DFT results

When gallium solute at the Σ9 (114)[1-10] coincidence-site-lattice symmetric tilt boundary in bcc molybdenum (solute at the most compressed Mo site of the GB, 1 atom per 0.84 nm²) is calculated with r²SCAN (remark: this method missed its lab check), the E_seg relative to a substitutional site in bulk Mo (negative if bound) is -0.81 eV.